Calculated properties

At the MACE-MPA-0 (machine-learned potential) level, triclinic As₂Au₂GeSn (P1, No. 1) shows a bulk modulus B of 45 GPa. At the DFT (PBEsol) level, cubic AlAu₆Mg (Fm3̄m, No. 225) shows a bulk modulus B of 149 GPa. According to HSE06 hybrid DFT, Ba2MnH7 (Cm) has a bulk modulus B of 41 GPa. At the DFT (PBEsol) level, orthorhombic B₂CrRe (Amm2, No. 38) shows a bulk modulus B of 351 GPa.